First-principles data

Pb₂VO₂F₅ (space group P1̄) was studied in r²SCAN shifted to the HSE06 gap, where its n(589 nm) at 52° from the b axis equals 1.88, its refractive index at 32° from [001] at a wavelength of 589 nm equals 1.98 and its RI at 589 nm (vibration direction 21° from a) equals 2.14.
MgPtGa₆ (space group C2/m) was studied in DFT (r2SCAN), where its density of electronic states at ε_F equals 0.32 per eV per atom.
Mg₂SBr₂ (space group P3̄m1) was studied in r²SCAN+rVV10, where its mean atomic volume equals 23 Å³ per atom.
BiPt₃O₆ (space group Cmmm) was studied in DFT (r2SCAN), where its PDOS(E_F) of bismuth 6s orbitals per eV per atom of Bi equals 0.025, its PDOS(E_F) of bismuth 6p orbitals per eV per atom of Bi equals 0.12, its PDOS(E_F) of platinum 5d orbitals per eV per atom of Pt equals 0.44 and its PDOS(E_F) of oxygen 2p orbitals per eV per atom of O equals 0.13.
Within r²SCAN+rVV10, Na3Dy3SnSe8 (space group R-3m) is found to have an electron effective mass in the ab plane of 0.19 m0 and a conduction-band effective mass along c of 0.62 m0.
YSc3Fe (space group Pm-3m) was studied in DFT (r2SCAN), where its modulus of rigidity equals 28.1 GPa, its modulus of elasticity equals 71.9 GPa, its Poisson's ratio equals 0.28, its mass density equals 3.85 g/cm^3, its bulk modulus equals 54.1 GPa and its universal anisotropy index A^U equals 0.42.
Within r²SCAN+U+rVV10, Cs₂LiVI₆ (space group C2/m) is found to have a ΔE to next VB (same spin) of 0.12 eV.
Rb₂PtF₈ (space group C2/m) was studied in DFT (r2SCAN), where its maximum sphere-projected spin moment equals 0.48 μ_B.
LiCuFeO₄ (space group Imma) was studied in r²SCAN+U, where its calculated minimum vertical gap between the valence and conduction bands equals 1.15 eV.
Within DFT (r2SCAN), ScMo₅ (space group Cmmm) is found to have an imaginary part of the interband dielectric function at 3 eV of 23 and an imaginary part of the interband dielectric function at 5 eV of 16.
SrAu₅ (space group R32) was studied in DFT (r2SCAN), where its ε′(633 nm) equals -11 and its imaginary part of the dielectric function at 633 nm equals 12.
Within r²SCAN+rVV10, Li₂Ba₂ThSe₅ (space group C2/m) is found to have a C11 of 57.9 GPa, a C12 of 31.2 GPa, a C13 of 23.8 GPa, a C22 of 90.2 GPa, a C23 of 24.8 GPa and a C33 of 51.6 GPa.
Within DFT (r2SCAN), Na₂SrThF₈ (space group I4̄m2) is found to have an electron effective mass in the ab plane of 2.1 m0 and a conduction-band effective mass along c of 2.7 m0.
Sc₄MgFe (space group F4̄3m) was studied in DFT (r2SCAN), where its number of electrons outside the atoms per formula unit equals 0.42.
Y₄AuGaO (space group Cmcm) was studied in DFT (r2SCAN), where its density of states at the Fermi level with spin-orbit coupling equals 0.13 per eV per atom.
Within DFT (r2SCAN), tau-boride Hf₂Ni₂₁B₆ is found to have a Ni–B nearest-neighbor distance of 2.06 Å, a minimum Ni–Ni interatomic distance of 2.38 Å and a Hf–Ni nearest-neighbor distance of 2.46 Å.
Within DFT (r2SCAN), BaAu₆Ga₂Ge₂ (space group P1̄) is found to have a PDOS(E_F) of barium 5d orbitals per eV per atom of Ba of 0.48, a PDOS(E_F) of gold 5d orbitals per eV per atom of Au of 0.078, a PDOS(E_F) of gallium 4s orbitals per eV per atom of Ga of 0.078, a PDOS(E_F) of gallium 4p orbitals per eV per atom of Ga of 0.30, a PDOS(E_F) of germanium 4s orbitals per eV per atom of Ge of 0.078 and a PDOS(E_F) of germanium 4p orbitals per eV per atom of Ge of 0.40.
Within DFT (r2SCAN), BaPdIrO₆ (space group P312) is found to have a calculated minimum vertical gap between the valence and conduction bands of 0.72 eV and a calculated electronic band gap E_g with SOC included of 0.58 eV.
Within r²SCAN+U, SrMg₃₀CrO₃₂ (space group P4/mmm) is found to have a calculated bandgap of 1.3 eV.
Within DFT (r2SCAN), SrNi₂Si₂N (space group I4/mmm) is found to have a C_abs/V of a small sphere in water (400–700 nm) of 27 μm²/μm³ and a C_abs/V of a small sphere in water (700–1350 nm) of 10 μm²/μm³.
Within r²SCAN+U, BaNi(PO₄)₂ (space group P3̄) is found to have a n(O 2p) per atom summed over filled states of 5.0 and an occupied O 2p band centre relative to the VBM of -2.56 eV.
AgCd₂AlSe₄ (space group I4̄2m) was studied in GW (G0W0 from r²SCAN), where its calculated minimum vertical gap between the valence and conduction bands equals 2.05 eV, its renormalisation factor Z at the valence-band maximum equals 0.77, its spectral weight of the quasiparticle peak at the CBM equals 0.81, its calculated electronic band gap E_g with SOC included equals 2.00 eV and its calculated direct band gap with SOC equals 2.00 eV.
Within hybrid DFT (HSE06), Y₂BiO₅ (space group P2₁/c) is found to have a calculated electronic band gap E_g with SOC included of 0.00 eV.
MgTi₂Pt₃ (space group P4/mmm) was studied in DFT (r2SCAN), where its Ti–Pt nearest-neighbor distance equals 2.73 Å and its Mg–Pt nearest-neighbor distance equals 2.78 Å.
La2RhP (space group Amm2) was studied in DFT (r2SCAN), where its free-carrier plasma frequency equals 1.45 eV, its root mean square (RMS) electron velocity on the Fermi surface equals 3.39 ×10⁵ m/s, its electrical resistivity times electron MFP equals 85.3 ×10⁻¹⁶ Ω m², its lowest free-carrier plasma energy equals 0.73 eV, its maximum plasma energy ħω_p equals 1.75 eV and its electrical resistivity times electron mean free path (ρ·λ) for transport along the best axis equals 55.3 ×10⁻¹⁶ Ω m².
Within DFT (r2SCAN), Ag₅Au₆Sb (space group Immm) is found to have a C_abs/V of a small sphere in water (400–700 nm) of 23 μm²/μm³ and a C_abs/V of a small sphere in water (700–1350 nm) of 2.6 μm²/μm³.
Within r²SCAN+rVV10, ZnTlSb (space group Pnma) is found to have a VB1–VB2 splitting of 0.14 eV.
Within DFT (r2SCAN), Y₃RhIr₂ZnSn₂ (space group Amm2) is found to have a resistivity–mean free path product along the worst axis of 48.2 ×10⁻¹⁶ Ω m².
Ni(AsF6)2 (space group P-1) was studied in r²SCAN+U+rVV10, where its n(F 2p) per atom summed over filled states equals 5.5 and its occupied F 2p band centre relative to the VBM equals -2.32 eV.
Within r²SCAN+U, BaCu(SeO₃)₂ (space group P2₁/c) is found to have a calculated minimum vertical gap between the valence and conduction bands of 2.34 eV.
Within r²SCAN+rVV10, Hf2TiS6 (space group C2/m) is found to have a C44 of 48.1 GPa, a C55 of 31.6 GPa, a C66 of 24.4 GPa, a C15 of 7.0 GPa, a C25 of 10.2 GPa and a C35 of 38.9 GPa.
Within r²SCAN+rVV10, C₁₂H₁₁BrO₄ (space group P1̄) is found to have an effective hole mass along a direction 7° from the a axis of 1.9 m0, a hole effective mass at 11° from the normal to the ab plane of 12 m0 and a hole effective mass at 6° from the normal to the ac plane of 27 m0.